First-principles data

Calculations on RbHg₂GaF₈ (rubidium mercury gallium fluoride) [No. 2] with DFT-r2SCAN yield a hole mass (at 2° from b) of 1.2 m_e and a hole mass (at 19° from the normal to the ab plane) of 23 m_e.